Computed values

DFT-PBEsol predicts that a (110) slab of PtFe (roughly 8 Å in thickness, outermost Fe sites occupied by Ru) has a net magnetic moment μ of 0.82 μ_B/atom.